Relaxed structures from a DFT study of the etch step *OH + *OH → *O + H2O(g) (H2O forming from OH and a neighbouring OH; once the site has reacted with 2 HBr) on bare rutile SnO2(110)

They can include metastable forms, forms that only their symmetry keeps from distorting, and reference structures, such as a clean host or a free molecule. Many lattices were held, and may come from another functional. Learned potentials proposed many of the starting structures, and made any amorphous part.

A slab (2 Br, 2 H, 96 O and 48 Sn atoms), relaxed in r2SCAN+rVV10 with the first 72 atoms held:
148
Lattice="11.7086 0 0 4.0184 10.9974 0 0 0 27.5" pbc="T T F"
O 7.163 0.916 6
O 9.784 2.749 6
O 12.405 4.582 6
O 3.318 6.415 6
O 5.939 8.248 6
O 8.56 10.081 6
Sn 5.852 0 7.164
Sn 8.473 1.833 7.164
Sn 11.095 3.666 7.164
Sn 13.716 5.498 7.164
Sn 4.628 7.331 7.164
Sn 7.25 9.164 7.164
O 9.682 0.104 7.285
O 4.644 1.728 7.286
O 12.303 1.937 7.285
O 7.265 3.561 7.286
O 3.216 3.77 7.285
O 9.886 5.394 7.286
O 5.837 5.603 7.285
O 12.507 7.226 7.286
O 8.458 7.436 7.285
O 3.42 9.059 7.286
O 11.079 9.269 7.285
O 6.041 10.892 7.286
Sn 11.706 0 7.57
Sn 2.619 1.833 7.57
Sn 5.24 3.666 7.57
Sn 7.861 5.498 7.57
Sn 10.482 7.331 7.57
Sn 13.104 9.164 7.57
O 7.163 0.916 8.616
O 9.784 2.749 8.616
O 12.405 4.582 8.616
O 3.318 6.415 8.616
O 5.939 8.248 8.616
O 8.56 10.08 8.616
O 11.706 0 9.556
O 2.619 1.833 9.556
O 5.24 3.666 9.556
O 7.861 5.499 9.556
O 10.482 7.332 9.556
O 13.103 9.165 9.556
Sn 7.163 0.916 10.634
Sn 9.784 2.749 10.634
Sn 12.405 4.582 10.634
Sn 3.317 6.415 10.634
Sn 5.939 8.248 10.634
Sn 8.56 10.081 10.634
O 9.226 0.756 10.745
O 5.099 1.077 10.744
O 11.847 2.589 10.745
O 7.72 2.91 10.744
O 2.76 4.421 10.745
O 10.341 4.743 10.744
O 5.381 6.254 10.745
O 12.962 6.576 10.744
O 8.002 8.087 10.745
O 3.875 8.409 10.744
O 10.623 9.92 10.745
O 6.496 10.242 10.744
Sn 1.308 0.916 10.898
Sn 3.929 2.749 10.898
Sn 6.551 4.582 10.898
Sn 9.172 6.415 10.898
Sn 11.793 8.248 10.898
Sn 14.414 10.081 10.898
O 11.706 0 12.166
O 2.619 1.833 12.166
O 5.24 3.666 12.166
O 7.861 5.498 12.166
O 10.482 7.331 12.166
O 13.104 9.164 12.166
O 12.383 4.561 12.722
O 3.311 6.432 12.717
O 5.926 8.26 12.716
O 8.587 10.095 12.722
O 7.201 0.912 12.76
O 9.775 2.712 12.761
Sn 5.878 0.018 14.043
Sn 11.069 3.648 14.043
Sn 13.707 5.492 13.964
Sn 4.63 7.33 13.991
Sn 7.259 9.171 13.963
O 4.688 1.682 14.128
Sn 8.471 1.836 14.123
O 3.179 3.833 14.123
O 9.914 5.336 14.129
O 5.793 5.666 14.133
O 12.544 7.173 14.132
O 8.411 7.493 14.123
O 6.079 10.839 14.132
Sn 0.009 0.002 14.229
O 9.659 0.138 14.232
Sn 2.633 1.838 14.226
O 12.273 1.983 14.173
O 7.296 3.518 14.163
Sn 10.472 7.32 14.226
O 3.457 9.007 14.171
Sn 13.098 9.155 14.229
O 11.046 9.314 14.174
Sn 5.242 3.668 14.257
Sn 7.858 5.498 14.258
O 12.421 4.616 15.316
O 3.309 6.427 15.33
O 5.931 8.261 15.33
O 8.523 10.077 15.317
O 7.144 0.911 15.431
O 9.795 2.766 15.43
O 2.684 1.84 16.236
O 10.453 7.273 16.237
O 5.199 3.722 16.279
O 7.823 5.557 16.281
O 13.129 9.05 16.284
O 4.117 10.935 16.284
Sn 12.416 4.587 17.301
Sn 3.322 6.412 17.311
Sn 5.943 8.244 17.311
Sn 8.553 10.073 17.301
O 9.237 0.742 17.432
O 11.885 2.627 17.394
O 10.576 9.899 17.391
Sn 7.153 0.907 17.526
O 5.076 0.997 17.526
Sn 9.796 2.756 17.525
O 7.752 2.864 17.485
O 10.425 4.738 17.526
Sn 14.409 10.091 17.524
Sn 1.384 0.978 17.604
O 2.721 4.487 17.622
O 5.327 6.334 17.643
O 13.014 6.557 17.64
O 7.956 8.147 17.625
Sn 11.711 8.199 17.603
O 6.498 10.187 17.64
Sn 3.956 2.75 17.739
Sn 6.568 4.558 17.718
Sn 9.163 6.391 17.742
O 3.886 8.395 17.657
O 11.689 0.019 18.889
O 2.596 1.849 18.886
O 5.249 3.673 18.907
O 7.853 5.49 18.908
O 10.479 7.358 18.887
O 13.094 9.187 18.888
H 11.264 0.661 19.503
H 12.636 9.805 19.503
Br 7.119 0.545 20.064
Br 10.141 2.667 20.062

A slab (2 Br, 2 H, 96 O and 48 Sn atoms), relaxed in r2SCAN+rVV10 with the first 72 atoms held:
148
Lattice="11.7086 0 0 4.0184 10.9974 0 0 0 27.5" pbc="T T F"
O 7.163 0.916 6
O 9.784 2.749 6
O 12.405 4.582 6
O 3.318 6.415 6
O 5.939 8.248 6
O 8.56 10.081 6
Sn 5.852 0 7.164
Sn 8.473 1.833 7.164
Sn 11.095 3.666 7.164
Sn 13.716 5.498 7.164
Sn 4.628 7.331 7.164
Sn 7.25 9.164 7.164
O 9.682 0.104 7.285
O 4.644 1.728 7.286
O 12.303 1.937 7.285
O 7.265 3.561 7.286
O 3.216 3.77 7.285
O 9.886 5.394 7.286
O 5.837 5.603 7.285
O 12.507 7.226 7.286
O 8.458 7.436 7.285
O 3.42 9.059 7.286
O 11.079 9.269 7.285
O 6.041 10.892 7.286
Sn 11.706 0 7.57
Sn 2.619 1.833 7.57
Sn 5.24 3.666 7.57
Sn 7.861 5.498 7.57
Sn 10.482 7.331 7.57
Sn 13.104 9.164 7.57
O 7.163 0.916 8.616
O 9.784 2.749 8.616
O 12.405 4.582 8.616
O 3.318 6.415 8.616
O 5.939 8.248 8.616
O 8.56 10.08 8.616
O 11.706 0 9.556
O 2.619 1.833 9.556
O 5.24 3.666 9.556
O 7.861 5.499 9.556
O 10.482 7.332 9.556
O 13.103 9.165 9.556
Sn 7.163 0.916 10.634
Sn 9.784 2.749 10.634
Sn 12.405 4.582 10.634
Sn 3.317 6.415 10.634
Sn 5.939 8.248 10.634
Sn 8.56 10.081 10.634
O 9.226 0.756 10.745
O 5.099 1.077 10.744
O 11.847 2.589 10.745
O 7.72 2.91 10.744
O 2.76 4.421 10.745
O 10.341 4.743 10.744
O 5.381 6.254 10.745
O 12.962 6.576 10.744
O 8.002 8.087 10.745
O 3.875 8.409 10.744
O 10.623 9.92 10.745
O 6.496 10.242 10.744
Sn 1.308 0.916 10.898
Sn 3.929 2.749 10.898
Sn 6.551 4.582 10.898
Sn 9.172 6.415 10.898
Sn 11.793 8.248 10.898
Sn 14.414 10.081 10.898
O 11.706 0 12.166
O 2.619 1.833 12.166
O 5.24 3.666 12.166
O 7.861 5.498 12.166
O 10.482 7.331 12.166
O 13.104 9.164 12.166
O 7.162 0.917 12.734
O 9.799 2.733 12.746
O 12.391 4.546 12.729
O 3.317 6.415 12.711
O 5.95 8.285 12.728
O 8.544 10.099 12.746
Sn 8.484 1.841 14.036
Sn 13.708 5.496 13.968
Sn 4.634 7.335 13.966
Sn 9.858 10.99 14.037
O 7.306 3.514 14.139
Sn 11.073 3.654 14.059
O 3.179 3.828 14.141
O 9.921 5.34 14.147
O 5.799 5.667 14.109
O 12.543 7.164 14.11
O 8.421 7.492 14.146
O 3.454 9.003 14.141
Sn 7.269 9.177 14.057
O 11.036 9.317 14.137
O 9.648 0.148 14.164
O 4.676 1.686 14.166
Sn 2.626 1.842 14.228
O 12.27 1.98 14.204
Sn 5.251 3.677 14.229
Sn 13.092 9.155 14.228
O 6.072 10.852 14.204
Sn 15.716 10.989 14.228
Sn 7.862 5.502 14.257
Sn 10.481 7.33 14.256
O 7.161 0.918 15.312
O 12.432 4.595 15.325
O 3.317 6.415 15.327
O 5.911 8.236 15.324
O 9.787 2.747 15.434
O 8.554 10.085 15.433
O 5.24 3.762 16.242
O 13.101 9.071 16.241
O 2.651 1.885 16.282
O 7.839 5.514 16.277
O 10.503 7.318 16.275
O 15.691 10.948 16.281
Sn 7.162 0.919 17.292
Sn 12.408 4.599 17.304
Sn 3.317 6.416 17.314
Sn 5.933 8.235 17.302
O 9.187 0.752 17.465
Sn 1.307 0.918 17.513
O 5.137 1.084 17.465
O 11.906 2.628 17.513
O 7.712 2.842 17.531
Sn 9.78 2.754 17.536
O 10.419 4.719 17.532
O 7.923 8.115 17.53
O 10.63 9.991 17.526
Sn 8.563 10.079 17.535
O 6.437 10.206 17.513
Sn 4.011 2.8 17.612
O 2.724 4.452 17.625
O 5.323 6.311 17.647
O 13.02 6.523 17.644
O 3.908 8.381 17.621
Sn 14.33 10.033 17.611
Sn 6.576 4.585 17.746
Sn 9.171 6.417 17.712
Sn 11.767 8.249 17.741
O 11.701 0.032 18.887
O 2.622 1.803 18.887
O 5.223 3.673 18.893
O 7.894 5.478 18.904
O 10.449 7.358 18.902
O 13.116 9.162 18.892
H 11.265 0.654 19.509
H 3.058 1.179 19.509
Br 9.923 2.555 20.083
Br 8.424 10.279 20.082

A slab (2 Br, 2 H, 96 O and 48 Sn atoms), relaxed in r2SCAN+rVV10 with the first 72 atoms held:
148
Lattice="11.7086 0 0 4.0184 10.9974 0 0 0 27.5" pbc="T T F"
O 7.163 0.916 6
O 9.784 2.749 6
O 12.405 4.582 6
O 3.318 6.415 6
O 5.939 8.248 6
O 8.56 10.081 6
Sn 5.852 0 7.164
Sn 8.473 1.833 7.164
Sn 11.095 3.666 7.164
Sn 13.716 5.498 7.164
Sn 4.628 7.331 7.164
Sn 7.25 9.164 7.164
O 9.682 0.104 7.285
O 4.644 1.728 7.286
O 12.303 1.937 7.285
O 7.265 3.561 7.286
O 3.216 3.77 7.285
O 9.886 5.394 7.286
O 5.837 5.603 7.285
O 12.507 7.226 7.286
O 8.458 7.436 7.285
O 3.42 9.059 7.286
O 11.079 9.269 7.285
O 6.041 10.892 7.286
Sn 11.706 0 7.57
Sn 2.619 1.833 7.57
Sn 5.24 3.666 7.57
Sn 7.861 5.498 7.57
Sn 10.482 7.331 7.57
Sn 13.104 9.164 7.57
O 7.163 0.916 8.616
O 9.784 2.749 8.616
O 12.405 4.582 8.616
O 3.318 6.415 8.616
O 5.939 8.248 8.616
O 8.56 10.08 8.616
O 11.706 0 9.556
O 2.619 1.833 9.556
O 5.24 3.666 9.556
O 7.861 5.499 9.556
O 10.482 7.332 9.556
O 13.103 9.165 9.556
Sn 7.163 0.916 10.634
Sn 9.784 2.749 10.634
Sn 12.405 4.582 10.634
Sn 3.317 6.415 10.634
Sn 5.939 8.248 10.634
Sn 8.56 10.081 10.634
O 9.226 0.756 10.745
O 5.099 1.077 10.744
O 11.847 2.589 10.745
O 7.72 2.91 10.744
O 2.76 4.421 10.745
O 10.341 4.743 10.744
O 5.381 6.254 10.745
O 12.962 6.576 10.744
O 8.002 8.087 10.745
O 3.875 8.409 10.744
O 10.623 9.92 10.745
O 6.496 10.242 10.744
Sn 1.308 0.916 10.898
Sn 3.929 2.749 10.898
Sn 6.551 4.582 10.898
Sn 9.172 6.415 10.898
Sn 11.793 8.248 10.898
Sn 14.414 10.081 10.898
O 11.706 0 12.166
O 2.619 1.833 12.166
O 5.24 3.666 12.166
O 7.861 5.498 12.166
O 10.482 7.331 12.166
O 13.104 9.164 12.166
O 7.15 0.94 12.736
O 12.387 4.546 12.731
O 3.324 6.398 12.711
O 5.948 8.288 12.727
O 8.542 10.106 12.743
O 9.798 2.737 12.752
Sn 13.705 5.496 13.964
Sn 4.631 7.336 13.97
Sn 9.863 10.993 14.028
O 9.633 0.149 14.122
Sn 8.488 1.845 14.052
O 7.309 3.519 14.141
Sn 11.067 3.653 14.073
O 5.801 5.671 14.096
O 12.546 7.168 14.126
O 8.421 7.496 14.138
O 3.448 8.993 14.112
Sn 7.266 9.178 14.052
O 11.04 9.322 14.135
O 4.667 1.689 14.208
Sn 2.619 1.837 14.245
O 12.278 1.984 14.209
Sn 5.256 3.683 14.209
O 3.177 3.817 14.175
O 9.922 5.344 14.154
O 6.075 10.856 14.208
Sn 15.703 10.986 14.209
Sn 7.863 5.508 14.26
Sn 10.482 7.335 14.252
Sn 13.095 9.16 14.256
O 7.15 0.924 15.32
O 12.441 4.588 15.321
O 3.32 6.398 15.327
O 5.911 8.237 15.327
O 8.564 10.084 15.418
O 9.797 2.734 15.46
O 5.261 3.8 16.215
O 15.631 10.935 16.209
O 7.831 5.538 16.278
O 10.493 7.346 16.269
O 13.113 9.116 16.28
O 2.62 1.86 16.373
Sn 7.153 0.938 17.3
Sn 12.388 4.618 17.294
Sn 3.317 6.42 17.315
Sn 5.915 8.258 17.311
Sn 1.181 0.847 17.489
O 9.157 0.769 17.514
O 5.106 1.096 17.487
Sn 4.041 2.841 17.514
O 7.693 2.866 17.518
O 10.401 4.734 17.48
Sn 8.561 10.073 17.499
O 6.469 10.231 17.474
O 11.931 2.659 17.582
Sn 9.78 2.754 17.603
O 5.325 6.312 17.647
O 13.019 6.523 17.63
O 7.91 8.123 17.553
O 3.895 8.365 17.616
O 10.612 10.013 17.553
O 2.713 4.44 17.664
Sn 9.172 6.428 17.708
Sn 11.773 8.266 17.728
Sn 6.586 4.609 17.757
Sn 14.348 10.071 17.753
O 0.012 0.023 18.838
O 5.196 3.671 18.868
O 7.888 5.511 18.915
O 10.45 7.37 18.89
O 13.086 9.132 18.936
O 2.673 1.704 19.126
H 3.207 0.943 19.574
H 2.234 2.203 19.834
Br 9.854 2.774 20.115
Br 8.373 10.322 20.09

A slab (2 Br, 95 O and 48 Sn atoms), relaxed in r2SCAN+rVV10 with the first 72 atoms held:
145
Lattice="11.7086 0 0 4.0184 10.9974 0 0 0 27.5" pbc="T T F"
O 7.163 0.916 6
O 9.784 2.749 6
O 12.405 4.582 6
O 3.318 6.415 6
O 5.939 8.248 6
O 8.56 10.081 6
Sn 5.852 0 7.164
Sn 8.474 1.832 7.164
Sn 11.095 3.666 7.164
Sn 13.716 5.498 7.164
Sn 4.628 7.331 7.164
Sn 7.25 9.164 7.164
O 9.682 0.104 7.285
O 4.644 1.728 7.286
O 12.303 1.937 7.285
O 7.265 3.561 7.286
O 3.216 3.77 7.285
O 9.886 5.394 7.286
O 5.837 5.603 7.285
O 12.507 7.226 7.286
O 8.458 7.436 7.285
O 3.42 9.059 7.286
O 11.079 9.269 7.285
O 6.041 10.892 7.286
Sn 11.706 0 7.57
Sn 2.619 1.833 7.57
Sn 5.24 3.666 7.57
Sn 7.861 5.498 7.57
Sn 10.482 7.331 7.57
Sn 13.104 9.164 7.57
O 7.163 0.916 8.616
O 9.784 2.749 8.616
O 12.405 4.582 8.616
O 3.318 6.415 8.616
O 5.939 8.248 8.616
O 8.56 10.08 8.616
O 11.706 0 9.556
O 2.619 1.833 9.556
O 5.24 3.666 9.556
O 7.861 5.499 9.556
O 10.482 7.332 9.556
O 13.103 9.165 9.556
Sn 7.163 0.916 10.634
Sn 9.784 2.749 10.634
Sn 12.405 4.582 10.634
Sn 3.318 6.415 10.634
Sn 5.939 8.248 10.634
Sn 8.56 10.081 10.634
O 9.226 0.756 10.745
O 5.099 1.077 10.744
O 11.848 2.589 10.745
O 7.72 2.91 10.744
O 2.76 4.422 10.745
O 10.341 4.743 10.744
O 5.381 6.254 10.745
O 12.962 6.576 10.744
O 8.002 8.087 10.745
O 3.875 8.409 10.744
O 10.624 9.92 10.745
O 6.496 10.242 10.744
Sn 1.308 0.916 10.898
Sn 3.93 2.749 10.898
Sn 6.551 4.582 10.898
Sn 9.172 6.415 10.898
Sn 11.793 8.248 10.898
Sn 14.414 10.081 10.898
O 11.706 0 12.166
O 2.619 1.833 12.166
O 5.24 3.666 12.166
O 7.861 5.498 12.166
O 10.482 7.331 12.166
O 13.104 9.164 12.166
O 7.147 0.886 12.728
O 9.794 2.736 12.715
O 12.411 4.566 12.722
O 3.308 6.429 12.714
O 5.956 8.28 12.727
O 8.548 10.093 12.754
Sn 8.463 1.827 13.963
Sn 11.091 3.665 13.993
Sn 13.716 5.499 13.992
Sn 4.637 7.337 13.963
O 4.685 1.683 14.147
O 7.304 3.505 14.126
O 3.181 3.835 14.122
O 9.924 5.331 14.13
O 5.799 5.661 14.125
O 12.544 7.164 14.124
Sn 7.271 9.177 14.068
O 11.039 9.315 14.148
Sn 9.85 10.983 14.071
O 9.654 0.157 14.174
Sn 2.629 1.84 14.228
O 12.257 1.983 14.179
O 8.421 7.484 14.154
O 3.46 9.016 14.172
Sn 13.095 9.157 14.227
O 6.061 10.846 14.202
Sn 11.703 -0.001 14.263
Sn 5.245 3.672 14.252
Sn 7.86 5.496 14.251
Sn 10.479 7.326 14.256
O 7.197 0.931 15.322
O 9.778 2.745 15.322
O 12.406 4.576 15.338
O 3.32 6.424 15.325
O 5.908 8.231 15.318
O 8.552 10.087 15.449
O 2.633 1.911 16.235
O 13.095 9.11 16.241
O 5.244 3.719 16.274
O 7.873 5.453 16.274
O 10.502 7.273 16.274
O 11.671 0.02 16.387
Sn 7.167 0.915 17.307
Sn 9.777 2.76 17.304
Sn 12.41 4.58 17.327
Sn 3.311 6.415 17.312
Sn 5.939 8.236 17.298
O 5.168 1.082 17.474
O 7.931 8.097 17.479
O 10.646 9.98 17.482
O 6.448 10.188 17.485
O 9.216 0.803 17.607
Sn 1.408 0.971 17.602
O 11.812 2.616 17.601
O 7.77 2.845 17.625
O 2.727 4.477 17.613
O 10.392 4.675 17.631
O 5.324 6.317 17.626
O 12.998 6.521 17.615
O 3.901 8.374 17.599
Sn 14.319 10.015 17.631
Sn 8.561 10.085 17.586
Sn 3.988 2.771 17.73
Sn 6.56 4.59 17.74
Sn 9.149 6.417 17.725
Sn 11.744 8.232 17.73
O 2.636 1.858 18.859
O 5.257 3.694 18.924
O 7.87 5.487 18.911
O 10.459 7.312 18.904
O 13.086 9.135 18.885
Br 0.004 -0.001 19.656
Br 8.532 10.098 20.088

A slab (2 Br, 95 O and 48 Sn atoms), relaxed in r2SCAN+rVV10 with the first 72 atoms held:
145
Lattice="11.7086 0 0 4.0184 10.9974 0 0 0 27.5" pbc="T T F"
O 7.163 0.916 6
O 9.784 2.749 6
O 12.405 4.582 6
O 3.318 6.415 6
O 5.939 8.248 6
O 8.56 10.081 6
Sn 5.852 0 7.164
Sn 8.473 1.833 7.164
Sn 11.095 3.666 7.164
Sn 13.716 5.498 7.164
Sn 4.628 7.331 7.164
Sn 7.25 9.164 7.164
O 9.682 0.104 7.285
O 4.644 1.728 7.286
O 12.303 1.937 7.285
O 7.265 3.561 7.286
O 3.216 3.77 7.285
O 9.886 5.394 7.286
O 5.837 5.603 7.285
O 12.507 7.226 7.286
O 8.458 7.436 7.285
O 3.42 9.059 7.286
O 11.079 9.269 7.285
O 6.041 10.892 7.286
Sn 11.706 0 7.57
Sn 2.619 1.833 7.57
Sn 5.24 3.666 7.57
Sn 7.861 5.498 7.57
Sn 10.482 7.331 7.57
Sn 13.104 9.164 7.57
O 7.163 0.916 8.616
O 9.784 2.749 8.616
O 12.405 4.582 8.616
O 3.318 6.415 8.616
O 5.939 8.248 8.616
O 8.56 10.08 8.616
O 11.706 0 9.556
O 2.619 1.833 9.556
O 5.24 3.666 9.556
O 7.861 5.499 9.556
O 10.482 7.332 9.556
O 13.103 9.165 9.556
Sn 7.163 0.916 10.634
Sn 9.784 2.749 10.634
Sn 12.405 4.582 10.634
Sn 3.317 6.415 10.634
Sn 5.939 8.248 10.634
Sn 8.56 10.081 10.634
O 9.226 0.756 10.745
O 5.099 1.077 10.744
O 11.847 2.589 10.745
O 7.72 2.91 10.744
O 2.76 4.421 10.745
O 10.341 4.743 10.744
O 5.381 6.254 10.745
O 12.962 6.576 10.744
O 8.002 8.087 10.745
O 3.875 8.409 10.744
O 10.623 9.92 10.745
O 6.496 10.242 10.744
Sn 1.308 0.916 10.898
Sn 3.929 2.749 10.898
Sn 6.551 4.582 10.898
Sn 9.172 6.415 10.898
Sn 11.793 8.248 10.898
Sn 14.414 10.081 10.898
O 11.706 0 12.166
O 2.619 1.833 12.166
O 5.24 3.666 12.166
O 7.861 5.498 12.166
O 10.482 7.331 12.166
O 13.104 9.164 12.166
O 7.126 0.904 12.727
O 9.8 2.733 12.713
O 12.417 4.563 12.721
O 3.326 6.394 12.713
O 5.962 8.278 12.727
O 8.553 10.091 12.754
Sn 8.464 1.825 13.961
Sn 11.092 3.663 13.991
Sn 2.009 5.498 13.991
Sn 4.638 7.338 13.962
O 9.636 0.155 14.127
O 7.309 3.508 14.109
O 9.928 5.332 14.12
O 5.804 5.663 14.127
O 12.55 7.166 14.121
O 3.453 9 14.109
Sn 7.272 9.175 14.068
Sn 9.851 10.98 14.068
O 4.667 1.681 14.197
O 12.274 1.992 14.19
Sn 5.253 3.672 14.227
O 3.173 3.816 14.19
O 8.424 7.485 14.159
O 11.044 9.317 14.159
O 6.076 10.853 14.197
Sn 15.714 10.987 14.227
Sn 2.62 1.83 14.271
Sn 7.867 5.496 14.251
Sn 10.485 7.327 14.252
Sn 13.103 9.158 14.251
O 7.177 0.951 15.32
O 9.776 2.747 15.32
O 12.399 4.588 15.33
O 3.322 6.421 15.32
O 5.9 8.245 15.32
O 8.554 10.089 15.445
O 5.289 3.72 16.24
O 15.655 10.969 16.241
O 7.897 5.446 16.272
O 10.527 7.266 16.267
O 13.14 9.112 16.272
O 2.607 1.848 16.393
Sn 7.166 0.924 17.305
Sn 9.781 2.744 17.307
Sn 12.399 4.591 17.311
Sn 3.323 6.416 17.307
Sn 5.93 8.246 17.306
O 7.929 8.082 17.445
O 10.652 9.987 17.445
O 5.148 1.08 17.515
O 6.475 10.195 17.516
Sn 1.211 0.835 17.613
O 9.193 0.808 17.592
O 11.826 2.624 17.557
Sn 4.037 2.811 17.61
O 7.765 2.858 17.626
O 2.733 4.454 17.556
O 10.388 4.666 17.642
O 5.343 6.303 17.592
O 13.018 6.505 17.641
O 3.907 8.348 17.627
Sn 8.579 10.053 17.567
Sn 6.596 4.612 17.743
Sn 9.173 6.425 17.718
Sn 11.784 8.25 17.717
Sn 14.369 10.049 17.746
O 11.662 0.006 18.885
O 5.249 3.708 18.882
O 7.889 5.514 18.92
O 10.489 7.323 18.882
O 13.078 9.142 18.921
Br 2.54 1.946 19.626
Br 8.632 9.974 20.074

A slab (2 Br, 95 O and 48 Sn atoms), relaxed in r2SCAN+rVV10 with the first 72 atoms held:
145
Lattice="11.7086 0 0 4.0184 10.9974 0 0 0 27.5" pbc="T T F"
O 7.163 0.916 6
O 9.784 2.749 6
O 12.405 4.582 6
O 3.318 6.415 6
O 5.939 8.248 6
O 8.56 10.081 6
Sn 5.852 0 7.164
Sn 8.473 1.833 7.164
Sn 11.095 3.666 7.164
Sn 13.716 5.498 7.164
Sn 4.628 7.331 7.164
Sn 7.25 9.164 7.164
O 9.682 0.104 7.285
O 4.644 1.728 7.286
O 12.303 1.937 7.285
O 7.265 3.561 7.286
O 3.216 3.77 7.285
O 9.886 5.394 7.286
O 5.837 5.603 7.285
O 12.507 7.226 7.286
O 8.458 7.436 7.285
O 3.42 9.059 7.286
O 11.079 9.269 7.285
O 6.041 10.892 7.286
Sn 11.706 0 7.57
Sn 2.619 1.833 7.57
Sn 5.24 3.666 7.57
Sn 7.861 5.498 7.57
Sn 10.482 7.331 7.57
Sn 13.104 9.164 7.57
O 7.163 0.916 8.616
O 9.784 2.749 8.616
O 12.405 4.582 8.616
O 3.318 6.415 8.616
O 5.939 8.248 8.616
O 8.56 10.08 8.616
O 11.706 0 9.556
O 2.619 1.833 9.556
O 5.24 3.666 9.556
O 7.861 5.499 9.556
O 10.482 7.332 9.556
O 13.103 9.165 9.556
Sn 7.163 0.916 10.634
Sn 9.784 2.749 10.634
Sn 12.405 4.582 10.634
Sn 3.317 6.415 10.634
Sn 5.939 8.248 10.634
Sn 8.56 10.081 10.634
O 9.226 0.756 10.745
O 5.099 1.077 10.744
O 11.847 2.589 10.745
O 7.72 2.91 10.744
O 2.76 4.421 10.745
O 10.341 4.743 10.744
O 5.381 6.254 10.745
O 12.962 6.576 10.744
O 8.002 8.087 10.745
O 3.875 8.409 10.744
O 10.623 9.92 10.745
O 6.496 10.242 10.744
Sn 1.308 0.916 10.898
Sn 3.929 2.749 10.898
Sn 6.551 4.582 10.898
Sn 9.172 6.415 10.898
Sn 11.793 8.248 10.898
Sn 14.414 10.081 10.898
O 11.706 0 12.166
O 2.619 1.833 12.166
O 5.24 3.666 12.166
O 7.861 5.498 12.166
O 10.482 7.331 12.166
O 13.104 9.164 12.166
O 7.176 0.95 12.728
O 12.383 4.552 12.728
O 3.323 6.404 12.714
O 5.93 8.268 12.722
O 8.547 10.097 12.716
O 9.793 2.74 12.756
Sn 5.86 0.008 13.965
Sn 13.703 5.495 13.963
Sn 4.625 7.333 13.99
Sn 7.25 9.168 13.994
O 9.638 0.151 14.145
Sn 8.493 1.849 14.072
Sn 11.07 3.654 14.072
O 5.797 5.668 14.122
O 12.542 7.17 14.131
O 8.417 7.5 14.127
O 3.452 8.997 14.128
O 11.037 9.327 14.122
O 4.669 1.677 14.181
O 12.28 1.986 14.202
O 7.303 3.517 14.155
Sn 5.246 3.675 14.228
O 3.173 3.816 14.17
O 9.921 5.348 14.16
O 6.085 10.849 14.184
Sn 15.713 10.992 14.229
Sn 2.62 1.836 14.264
Sn 7.863 5.506 14.257
Sn 10.48 7.337 14.251
Sn 13.096 9.161 14.252
O 7.128 0.901 15.324
O 12.436 4.598 15.319
O 3.314 6.406 15.322
O 5.937 8.254 15.337
O 8.566 10.084 15.324
O 9.789 2.743 15.451
O 5.244 3.727 16.242
O 3.996 10.926 16.236
O 7.834 5.564 16.275
O 10.462 7.387 16.273
O 13.091 9.119 16.275
O 2.648 1.819 16.388
Sn 7.153 0.924 17.309
Sn 12.401 4.598 17.299
Sn 3.319 6.42 17.309
Sn 5.928 8.255 17.324
Sn 8.563 10.073 17.305
O 9.152 0.756 17.48
O 11.891 2.647 17.489
O 7.694 2.856 17.485
O 10.408 4.738 17.475
Sn 1.203 0.866 17.602
O 5.104 1.035 17.605
Sn 4.021 2.821 17.629
Sn 9.778 2.75 17.59
O 2.73 4.462 17.603
O 5.34 6.314 17.618
O 13.014 6.519 17.621
O 7.946 8.16 17.635
O 3.902 8.359 17.605
O 10.568 9.992 17.634
O 6.527 10.219 17.598
Sn 6.594 4.605 17.734
Sn 9.19 6.418 17.723
Sn 11.777 8.245 17.74
Sn 14.35 10.064 17.73
O 5.255 3.695 18.886
O 7.882 5.524 18.905
O 10.472 7.343 18.911
O 13.08 9.14 18.924
O 15.706 10.97 18.859
Br 2.607 1.837 19.655
Br 9.815 2.739 20.091
